Cu2HgGeTe4 (space group C2) by r2SCAN => energy relative to the ordered I-42m structure 14.51 meV atom⁻¹